First-principles data

## BaRhIrZn intermetallic [R3m]
DFT (r2SCAN) results
calculated band-gap energy: 0.0 eV